| Formula | Symmetry | Case | Functional | Remark | Result |
|---|---|---|---|---|---|
| clean Ru(0001) surface | - | reaction Si(nBu)(OH)3 → Si(nBu)(OH)2* + OH* (Si(nBu)(OH)3 = butyltrihydroxysilane), 1.01 nm² surface unit cell, gas-phase pressure of 10 Pa | transition-state theory on rev-vdW-DF2//r²SCAN+rVV10 | this method missed its lab check on sticking probabilities; the product can fall back, so it assumes a further step that takes 1 s | log10(net TOF / s⁻¹) at 150 °C, without competing reactions 2.0; log10(net TOF / s⁻¹) at 250 °C, without competing reactions -1.1; log10(net TOF / s⁻¹) at 350 °C, without competing reactions -3.5; log10(net TOF / s⁻¹) at 450 °C, without competing reactions -5.3 |
| W (wolfram) | Im-3m | nitrogen in an interstitial position | DFT (r2SCAN) | not checked against measurements | defect formation energy relative to the lowest-energy N site 0.00 eV |
| Ta₂C (ditantalum carbide) | P-3m1 | vacancy-mediated tungsten diffusion, occupying the Ta lattice site, associated with a missing Ta atom | DFT (r2SCAN) | not checked against measurements | solute–vacancy binding enthalpy at 0 K (positive when the pair is bound) 0.20 eV |
| wurtzite AlN with Lu on 16.7% of the cation sites | - | (0001) film at -2% biaxial strain, one quasi-random Al40Lu8N48 cell, uniform polarization reversal through the layered hexagonal structure | r²SCAN+rVV10 | not checked against measurements | ΔEsw (switching barrier) 536.3 meV per formula unit; E_reversed − E_initial (dopants fixed in place) 4.2 meV per formula unit; spontaneous polarization Ps (half the switched charge along c) 132.6 μC/cm2 |
| decomposition of surface-bound CH₂CHCC to surface-bound CHCHCC and hydrogen adatom on Mo(110) | - | - | r²SCAN+rVV10//rev-vdW-DF2 | the same calculation in rev-vdW-DF2 missed its lab check | Ea from the adsorbed reactant 0.55 eV |
| threefold-coordinated Si with two C and one N neighbours and an unpaired dangling bond, near the nitrided SiO2/4H-SiC(11-20) interface | - | 0.6 Å into the 4H-SiC from interface 1, total charge 0, reaction: Si-H → bare Si + H on a nearby anion | RPBE | one path at one site in one model; the products have a lower arrangement; the same calculation in HSE06 missed its lab check | energy of the transition state relative to the final state 0.60 eV; reaction energy 2.05 eV |
| Cl on O's site in amorphous InGaZnO4 of low density (5.53 g/cm³) | - | at an O site originally bonded to Ga at 1.87 Å, In at 2.11 Å, In at 2.24 Å, In at 2.42 Å | DFT (r2SCAN) | a learned potential made the glass; not checked against measurements; one site in one model; includes a lasting rearrangement of the glass | (+/−) defect level below the bottom of the conduction band -0.71 eV |
| CaGeO₃ perovskite | - | Pnma, relaxed to zero stress, pseudocubic a ≤ b ≤ c, monodomain, T = 0 K, strain held fixed | r²SCAN+rVV10 with its own Born charges and ε∞ | - | static dielectric constant ε0 in the a direction 17.2; static permittivity εb 17.2; static dielectric constant along c 17.2 |
| isolated neutral S–W diatomic system | - | lowest-energy state found, zero impact parameter, as a function of c.m. collision energy | scalar-relativistic r²SCAN | not checked against measurements | classical turning point at 1000 eV 0.580 angstrom; classical turning point at 3000 eV 0.4101 angstrom |
| an As dangling bond (backed by one Al, one Ga and one In) with added Cl near the interface of Al2O3 on As-terminated In0.5Ga0.5As(001) | - | 0.8 Å into the In0.5Ga0.5As from interface 2, the lower As-terminated (001) face of In0.5Ga0.5As against Al2O3 | DFT (r2SCAN) | one site in one model; the defect moves or rebonds away from this site; the site was built around H, so may be tight; a lower structure may be missing; the passivant doesn't stay bonded at the defect; includes a wider rearrangement of the stack; not checked against measurements | final-minus-initial energy of the passivation reaction, exchanging atoms with molecular Cl₂, at EF = Ev + Eg/2 of In₀.₅Ga₀.₅As -1.70 eV; passivation reaction energy (negative if exothermic) from HCl, releasing 1/2 H2 (Fermi level at mid-gap of In0.5Ga0.5As) -0.73 eV |
| anatase TiO2 | I41/amd | As on O's site | r²SCAN with HSE06 band edges | a charge may not be stable; the host's gap is unsure; this method missed its lab check | (5+/−) defect level above the top of the valence band 3.28 eV; (5+/−) defect level below the bottom of the conduction band 0.35 eV |
| slab of Si(100)-(2×1) with each dimer atom capped by one H and 6.8 caps per nm² subsequently exchanged for F | - | recoil ejection of SiF from the surface, one run with SiF recoiling as a unit at an initial 8.461 eV along the outward normal, bound to the surface by 3 Si–Si bonds, its Si starting 1.51 Å below the uppermost atom, 1.18 nm² supercell at 0 K | r²SCAN molecular dynamics | - | atomic-sphere magnetic moment of the SiF group at t = 103.52 fs 0.00 μ_B; atomic-sphere magnetic moment of the SiF group at t = 129.67 fs 0.19 μ_B |
| SiO₂ film on Si₃N₄ | - | Si atom (bonded to 3 N at 1.79 to 2.07 Å; 3.5 Å from the defect's centre; 6.2 Å into the amorphous Si3N4 from the interface) at an N vacancy (charge -3; 4.6 Å into the amorphous Si3N4 from the interface) in a stack | PBEsol ΔSCF on HSE06 geometries | atoms' shifts narrowly missed their lab check; one small model of the interface; atoms move off their sites; the frozen core made Si's shifts 12% too large in test molecules; not converged with the cell's size | defect-induced shift in the Si 2p binding energy of the same atom -3.00 eV; Si 2p initial-state shift referenced to the same atom without the defect -2.78 eV |
| polar orthorhombic ZrO₂(111) thin film (space group Pca2_1) with aluminum (111) top and bottom electrodes shorted together | - | 6 cation planes thick, fcc Al strained to fit the film, abrupt single-domain model, polarization counted from cubic fluorite, at the interface that the polarization points toward | r²SCAN+rVV10 | not checked against measurements | distance between the film's outermost cation plane and the first electrode plane 2.84 angstrom; buckling of the first electrode layer 0.53 angstrom; electrode Bader charge (half nearest the interface) 1.43 e/nm²; ⟨q_Bader⟩ of the film's outermost O atoms -1.46 e; maximum O–cation rumpling at the film's termination (positive for O outward) 0.91 angstrom |
| zincblende boron monophosphide | F-43m | silicon replacing phosphorus, charge state -1, free-carrier scattering neglected, defect concentration 1 × 10²⁰ cm⁻³, T = 300 K, RTA | r²SCAN + T-matrix and Boltzmann transport | this method missed its lab check on dopants that give free carriers; the change in the bonds probably reaches beyond the atoms calculated | vibrational frequency below which modes carry 50% of the phonon heat flux 5.3 THz; cutoff phonon mean free path for 50% accumulation of κ_lat 620 nm |
| gas-phase reaction ZnMe(OiPr) → ZnMe(OH) + propene | - | - | ωB97M-V//PBE0-D3(BJ) | not checked against measurements | enthalpy change of the reaction at 298 K 54.4 kJ mol⁻¹; Gibbs free energy of reaction at 298 K and 1 bar 2 kJ mol⁻¹; Gibbs free energy of reaction at 500 K and 1 bar -36 kJ mol⁻¹; Gibbs free energy of reaction at 700 K and 1 bar -73 kJ mol⁻¹ |
| a single Mn adatom on monolayer WS2 | - | unreacted with the surface | HSE06+D3(BJ)//r²SCAN+rVV10 | the same calculation in r2SCAN+rVV10 missed its lab check | binding energy relative to the free atom (positive = bound) 0.44 eV |
| layered hexagonal (held flat) AlN with B on 4.17% of the cation sites | - | clamped to the wurtzite phase's (0001) plane at -1% biaxial strain, one quasi-random Al46B2N48 cell | r²SCAN+rVV10 | not checked against measurements | total energy difference with respect to the wurtzite-phase film 498.9 meV per formula unit |
| SiHI₂(a) → SiI₂(a) + H(a) on the (110) face of CsCl-prototype RuSi terminated by both Ru and Si | - | - | RPBE//rev-vdW-DF2 | the top lies below the separated reactants or products | Ea from the adsorbed reactant 0.56 eV |
| amorphous In-Ga-Zn-O (In:Ga:Zn = 5:1:3) | - | O atom (bonded to 3 In at 2.04 to 2.13 Å), quenched, defect-free, sample ID 2 | r²SCAN with semicore states | such values missed their lab check; a learned potential made the glass | C_Q (e²qQ/h) of ¹⁷O 4.90 MHz |
| bare α-quartz SiO2(0001), closed by siloxane bridges | - | recoil ejection of O from the surface, outermost O atom with 2 O-Si bonds to the surface, recoil along the outward surface normal, 1.44 nm² cell, 0 K | r²SCAN molecular dynamics | not checked against measurements | outward kinetic energy of the emitted oxygen atom far from the surface, estimated for a recoil of 10.5 eV 0.07 eV; outward kinetic energy of the emitted oxygen atom far from the surface, estimated for a recoil of 12.94 eV 3.10 eV |
| gas-phase reaction WF6 + HOSiH2OSiH2OH → W(OSiH2OSiH2OH)F5 + HF | - | second reactant: a molecular model of a pair of neighbouring silanols; surface modeled: silica | PBE0-D3(BJ)//ωB97X-D3(BJ) | not checked against measurements; a proton relay through the neighboring OH wasn't searched, and can be far lower | 298 K activation enthalpy for the singlet channel measured from the separated-reactant asymptote 48.6 kJ mol⁻¹ |
| dissociative electron ionisation of isolated GaH(NH₂)₂ (products: GaH(NH₂), NH₂⁺, 2 e⁻) | - | - | r²SCAN-D4//ωB97X-D3(BJ) | not checked against measurements | thermochemical onset at 0 K 14.73 eV |
| OH-terminated amorphous Al₂O₃ (7.2 OH nm⁻²) | - | reaction [C6H6N]* + MoCl5 → Cl* + [C6H6N]MoCl4 at a full inhibitor layer of aniline (bound by aniline + OH* → C6H6N* + H2O; 4.5 per nm²), 1.11 nm² surface unit cell, gas-phase pressure of 10 Pa | transition-state theory on rev-vdW-DF2//r²SCAN+rVV10 | not checked against measurements; a higher saddle may lie on the way; from a constrained structure, not a true saddle; one patch of a glass that a learned potential made; the constraint may raise the top; the slab has a lower form; with estimated vibrations | Arrhenius Ea of the reaction from the adsorbed state at 400 °C 2.75 eV; log10[k(400 °C)/s⁻¹] for the adsorbed precursor state reacting -10.3; decadic logarithm of the reaction probability per incident molecule at 400 °C -23.7 |
| the reaction Ti(CH3NCH2)(N(CH3)2)3* → Ti(N(CH3)2)3* + CH3NCH2* on Si-terminated C54-TiSi2(111) | - | - | harmonic transition-state theory on RPBE//rev-vdW-DF2 | the surface itself rearranges | decadic logarithm of the forward rate coefficient in s⁻¹ at 200 °C 0.6; decadic logarithm of the forward rate coefficient in s⁻¹ at 300 °C 2.7; decadic logarithm of the forward rate coefficient in s⁻¹ at 400 °C 4.2; log10 of the reverse reaction rate per site in s⁻¹ at unit coverages and 300 °C -1.4 |
| polar orthorhombic hafnium(IV) oxide | Pca2₁ | tantalum replacing hafnium, energetically preferred configuration in each charge state | DFT (r2SCAN) | not checked against measurements | (+/0) defect level above the top of the valence band 3.95 eV; linear pressure coefficient of ε(+1/0) − E_VBM 10 meV/GPa; pressure coefficient of the (+1/0) transition level relative to the conduction band, as depth below the CBM 1 meV/GPa |
| the gas-phase reaction Mo(acac)3 → Mo(acac)2(CH3) + CH3C(O)CHCO | - | acac: acetylacetonate | transition-state theory on r²SCAN-D4//PBE0-D3(BJ) with Lindemann falloff | the same calculation in ωB97M-V missed its lab check on main-group rates; the saddle lies below the separated products; a bond opens before this saddle, over an unknown barrier | common logarithm of an upper bound to k in s⁻¹ at 300 °C, N₂ bath gas at 100 Pa -7.9 |
| BN | F-43m | in shear on (111) along [1-10], other stresses relaxed | DFT (r2SCAN) | - | B-N bond length (most elongated bond of this type) under a shear strain of 0% 1.563 angstrom; B-N bond length (most elongated bond of this type) under a shear strain of 1.4% 1.563 angstrom; B-N bond length (most elongated bond of this type) under a shear strain of 3.5% 1.565 angstrom; B-N bond length (most elongated bond of this type) under a shear strain of 7% 1.569 angstrom; B-N bond length (most elongated bond of this type) under a shear strain of 10.5% 1.576 angstrom; B-N bond length (most elongated bond of this type) under a shear strain of 14% 1.585 angstrom |
| interstitial O in a stack with an a-Al₂O₃ dielectric and Ru(0001) top and bottom electrodes | - | d = 1.4 Å from the electrode's outermost plane, interface 2, 10.5×10¹³ cm^-2 | hybrid DFT (HSE06) | one site in one model; run without spin; not checked against measurements | defect formation energy at the electrode Fermi level, referenced to O₂ molecules -2.99 eV |
| Pca2₁ ZrO₂ with 6.25% Ba on cation sites, compensated by vacancies on 3.12% of O sites | - | (111) epitaxial film, 0% biaxial strain, alloy modeled by one Zr₃₀Ba₂O₆₂ SQS | DFT-LDA | not checked against measurements | a-axis lattice parameter 5.256 angstrom; b-axis lattice parameter 5.008 angstrom; unit-cell edge c 5.084 angstrom |
| clean Ir(111) surface | - | adsorbed product of the step NMe2* → NMe* + CH3* (earlier: NMe2 is adsorbed alone), adsorbate coverage of 0.98 per nm² | r²SCAN on r²SCAN+rVV10 geometries | the product may have lower forms | adsorbate-modified work function 4.88 eV |
| antipolar orthorhombic (Pbca) ZrO2 with Si on 6.25% of the cation sites | - | stress-free, one quasi-random Zr30Si2O64 cell | DFT (PBEsol) | not checked against measurements | minimum pseudocubic lattice parameter 5.006 angstrom; intermediate pseudocubic lattice constant 5.067 angstrom; longest pseudocubic lattice parameter 5.207 angstrom |